First-principles data

BLYP run on L10 NiCu (space group P4/mmm) finished: atomic volume = 11.8 Å3/atom
r2SCAN run on SnSi3 (space group R3m, #160), B_Si defect (site 2 of 6), 1 out of 24 finished: calculated largest gap near E_F = 0.227 eV, calculated energy gap between occupied and unoccupied states = 0.000 eV
LDA run on Y2O3 (yttria) (space group Pbcn, #60), (0 1 0) slab, 11.6-Å-thick slab finished: E_vac − E_VBM = 5.51 eV
PBE run on MgZnSi2N4 (space group P21), O substituting for N (site 2 of 4), 1 in 16 finished: calculated largest gap near E_F = 2.878 eV, calculated energy gap between occupied and unoccupied states = 0.000 eV
r2SCAN+SOC run on Si4C3Ge (space group P-4m2, #115), F_i (q = 0) defect, 32 atoms per supercell, pure elements as reference (remark: doubtful: it includes the strain energy of another functional's geometry) finished: defect formation enthalpy ΔH_f = -1.79 eV
PBE run on TaVNbN3 (space group P3, #143) finished: atomic volume = 10.9 Å3/atom
PBE+D3 run on corundum-type gallium(III) oxide, (0001) slab, 6.7-Å-thick slab finished: conduction band minimum below the vacuum level = 4.14 eV; vs measured: Ga2O3 (β): electron affinity 4 eV (bulk)
PBEsol run on Na2TaNbO6 (space group R3, #146) finished: atomic volume = 11.9 Å3/atom
PBEsol run on L11 CoPt (space group R-3m), (11-20) surface, 9.3 Å film finished: density of electronic states g(E) within roughly 0.2 eV on either side of the Fermi level = 1.233 states/eV per atom, spin polarisation near the Fermi level = -65.62 %, maximum atom-resolved spin moment = 2.011 Bohr magnetons
PET-MAD-S 1.6 (machine-learned potential) run on Al8P4SbAs3 (space group R3m) finished: K_0 = 69 GPa
r2SCAN run on Au3Cu5Sn8 (space group P2/m, #10) finished: formation energy from the elements = -0.05 eV/atom
PBE+D3(BJ) run on Sb2SSeTe (space group P2_1/m, #11) finished: a = 7.017 angstrom, b-axis length = 4.056 angstrom, c-axis length = 10.04 angstrom, mass density = 5.798 g/cm3, average nearest-neighbor distance = 2.766 angstrom, β angle of the conventional unit cell = 104.9 °
PET-MAD-S 1.6 (machine-learned potential) run on In2Ga4AsSb5 (space group Pm, #6) finished: K_0 = 47 GPa
PBE run on ZrTa2C3 (space group Immm, #71), (0 0 1) slab, 19.3-Å-thick slab finished: γ_surf = 3.66 J m⁻²
HSEsol run on FeSi-type RuSi (space group P213), (001) surface, 9.4 Å film (remark: doubtful: the k-mesh, or the interpolation on it, may be too coarse) finished: workfunction = 4.89 eV
PBE+D3(BJ) run on GeSSe (space group P3m1), sheet, 1 layer (remark: doubtful) finished: conduction band minimum below the vacuum level = 5.48 eV
PBE run on ScN (space group I4/mmm), neutral N vacancy, under -3% of biaxial strain in the (001) plane, 32-atom cell, N-rich finished: defect formation enthalpy ΔH_f = 3.34 eV
PET-OMat-S (machine-learned potential) run on Pt8Si3Ge (space group I4/mmm, #139) finished: C44 = 53.08 GPa, maximum phonon frequency at Γ (simulation cell) = 392.9 1/cm, energy relative to the composition-weighted average of Pt2Si and Pt2Ge in their I4/mmm forms = 4.866 meV/atom
PBE run on FeB (iron monoboride) (space group Pnma, #62), (0 0 1) slab, 4.0-Å-thick slab finished: density of electronic states g(E) within roughly 0.2 eV on either side of the Fermi level = 0.384 states/eV per atom, spin polarisation near the Fermi level = -32.61 %, maximum atom-resolved spin moment = 2.286 Bohr magnetons
PBE run on MoReSe4, sheet finished: workfunction = 4.37 eV
PBEsol run on rock-salt titanium mononitride, Zr_Ti defect, dopant: Zr, 12.5% finished: density of electronic states g(E) within roughly 0.4 eV on either side of the Fermi level = 0.403 states/eV per atom
vdW-DF2 run on Ta5NbC6 (space group Pmmm, #47), Mo_Ta defect (site 3 of 3), dopant: Mo, 10% finished: density of electronic states g(E) within roughly 0.4 eV on either side of the Fermi level = 0.365 states/eV per atom
PBEsol run on WGe (space group P2_13, #198), (0 0 1) slab, 5.0-Å-thick slab finished: workfunction = 4.59 eV
PBE0@PBE run on AlGaN2 (space group P3m1, #156), (11-20) slab, 4.7-Å-thick slab finished: calculated minimum direct band gap = 3.590 eV